Calculated properties

We ran r²SCAN on AgAu₆Zn₃ [No. 11] and found that its formation energy per atom is -0.16 eV atom⁻¹. We ran r²SCAN on ScCuAuZn [F-43m] and found that its unscreened plasma frequency is 5.97 eV, its Fermi velocity vF (rms) is 6.61 ×10⁵ m/s and its resistivity–mean free path product (ρλ) is 9.58 ×10⁻¹⁶ Ω m². We ran r2SCAN+rVV10 on Cs₃Re₃S₄I₄ [No. 225] and found that its electron occupation of the 5p subshell per cesium atom is 6.0, its DOS-weighted average of E − E_VBM over occupied Cs 5p states is -7.43 eV, its electron occupation of the 5d subshell per rhenium atom is 5.5, its DOS-weighted average of E − E_VBM over occupied Re 5d states is -2.92 eV, its electron occupation of the 3p subshell per sulfur atom is 4.5 and its DOS-weighted average of E − E_VBM over occupied S 3p states is -3.01 eV. When Cs₂Y₂NpS₆ [No. 12] is calculated with r2SCAN+rVV10, the electric field gradient (EFG) Vzz at cesium nuclei is -13.2 ×10²¹ V/m², the ηQ(Cs) is 0.05, the abs(CQ) for Cs is 1.10 MHz, the max. NQR freq. (Cs) is 0.235 MHz, the electric field gradient (EFG) Vzz at yttrium nuclei is 2.61 ×10²¹ V/m² and the ηQ(Y) is 0.11. When CaNpCl₆ [No. 12] is calculated with r2SCAN+rVV10, the V/N is 29.0 Å3/atom. We ran r²SCAN on WRhIr2 [Ama2] and found that its nearest-neighbour Ir–Ir distance is 2.69 Å, its distance between the nearest tungsten and iridium atoms is 2.70 Å and its distance between the nearest tungsten and rhodium atoms is 2.70 Å. When HoPo [Fm-3m] is calculated with r2SCAN+rVV10, the average Bader charge of Ho is 1.48 e and the average Bader charge of Po is -1.48 e. When Pd(BF₄)F [No. 85] is calculated with r2SCAN shifted to the HSE06 gap, the E_onset (direct absorption, α = 1/μm) is 3.36 eV, the calculated absorption onset energy minus bandgap is 0.01 eV, the E_onset (direct absorption, α = 10/μm) is 4.10 eV, the 589 nm absorption coefficient due to k-conserving transitions is 0.00 per μm and the theoretical maximum power conversion efficiency of a 0.5 μm thick solar cell from direct absorption is 1.3 %. When Cr₂O(PO₄)₂ [No. 62] is calculated with r2SCAN+U, the K0 is 89 GPa. We ran HSE on CuZnP4O12 [C2/c] and found that its calculated smallest valence-to-conduction band separation at the same k-point is 4.37 eV. When YNiAs [No. 187] is calculated with r²SCAN, the N(EF) is 0.48 per eV per atom. When MgIrP [No. 14] is calculated with r²SCAN, the imaginary part of the interband dielectric function at 3 eV is 15 and the imaginary part of the interband dielectric function at 5 eV is 10. When Sc₃Co₂Si₇ [No. 65] is calculated with r²SCAN, the imaginary part of the interband dielectric function at 0.5 eV is 60, the imaginary part of the interband dielectric function at 0.75 eV is 38, the imaginary part of the interband dielectric function at 1 eV is 28, the imaginary part of the interband dielectric function at 1.25 eV is 23, the imaginary part of the interband dielectric function at 1.5 eV is 26 and the imaginary part of the interband dielectric function at 2 eV is 25. When Rb₂NaAl₂(PO₄)₃ [No. 14] is calculated with r²SCAN, the formation energy per atom is -2.72 eV atom⁻¹. When BiO₂ [No. 87] is calculated with r²SCAN, the volume-normalised absorption cross-section of a small spherical particle in water over 400–700 nm is 6.0 μm²/μm³ and the volume-normalised absorption cross-section of a small spherical particle in water over 700–1350 nm is 17 μm²/μm³. We ran r²SCAN on Ho-123 (Ba₂HoCu₃O₇) and found that its average Bader charge of Ba is 1.55 e, its average Bader charge of Ho is 2.21 e, its average Bader charge of Cu is 1.12 e and its average Bader charge of O is -1.24 e.